DFT results

| Formula | Space group | System | Method | Remark | Result |
|---|---|---|---|---|---|
| orthorhombic Sc2Ti6AsP3 | Amm2, no. 38 | - | WC | - | DOS within ~0.4 eV of EF 0.799 states/eV per atom |
| cubic CoPt7 | Fm-3m, no. 225 | antiferromagnetic order between adjacent (111) planes | GGA-PBEsol | - | DOS within ~0.4 eV of EF 1.422 states/eV per atom; max. atomic spin moment ms 2.043 μB |
| hexagonal Cd3Y3RhCuZn | P-62c, no. 190 | lattice fixed to that of Mg3Y3RhCuZn | r²SCAN | - | DOS within ~0.4 eV of EF 0.617 states/eV per atom |
| hexagonal KBaMo6Se6 | P-6, no. 174 | - | r2SCAN+SOC | - | DOS within ~0.4 eV of EF 0.273 states/eV per atom |
| orthorhombic Cr4Fe2AlGa | Pmmn, no. 59 | - | LDA | - | DOS within ~0.4 eV of EF 0.850 states/eV per atom |
| cubic CaZn7O12 | Im-3, no. 204 | (001)-plane biaxial strain: +2% | r²SCAN | - | DOS within ~0.4 eV of EF 0.750 states/eV per atom; strain energy Es 4.784 meV per atom; mean in-plane stress σ∥ (positive = tensile) 3.680 GPa |
| trigonal BaAlAsPO8 | P3m1, no. 156 | applied [1-100]–[0001] shear of +5.4% | AM05 | - | DOS within ~0.4 eV of EF 0.515 states/eV per atom |
| trigonal Pd2SbTe3 | P-3m1, no. 164 | - | HISS | - | DOS within ~0.4 eV of EF 0.360 states/eV per atom |
| monoclinic Hf3Ti5C4S2O2 | Pm, no. 6 | - | r²SCAN | - | DOS within ~0.4 eV of EF 0.361 states/eV per atom |
| HfV2Ta6C6 | Immm | -3.6% biaxial strain in the (010) plane, other dimensions held | GGA-PBEsol | - | DOS within ~0.4 eV of EF 0.439 states/eV per atom; strain energy Es 69.25 meV per atom; mean in-plane stress σ∥ (positive = tensile) -27.22 GPa |
| SnTe2 | P-6m2 | - | r2SCAN+rVV10 | doubtful | DOS within ~0.4 eV of EF 0.477 states/eV per atom |
| trigonal Hf2Zr2NbS10 | P3m1, no. 156 | under 1 GPa pressure | r2SCAN+D3(BJ) | - | DOS within ~0.4 eV of EF 0.193 states/eV per atom |
| monoclinic Lu6P2SbAs3 | Cm, no. 8 | - | BEEF-vdW | - | DOS within ~0.4 eV of EF 0.142 states/eV per atom |
| trigonal HfWSi2C4 | P3m1, no. 156 | P3m1-type order, 30% pairs of dissimilar atoms | MS-PBEl | - | DOS within ~0.4 eV of EF 0.312 states/eV per atom; energy relative to the P3m1 ordering with 20% unlike pairs 31.34 meV per atom |
| trigonal In2Al4N5As | P3m1, no. 156 | lattice fixed to that of Ga2Al4N5As | HSE | - | DOS within ~0.4 eV of EF 0.057 states/eV per atom |
| monoclinic InB5N3P3 | Cm, no. 8 | - | r²SCAN | - | DOS within ~0.4 eV of EF 0.078 states/eV per atom |